Simulation summary

The (10-11) surface of Ba-Sc-Rh compound Ba2ScRh3 (R-3m) was studied in r2SCAN, where its surface formation energy equals 0.52 J/m².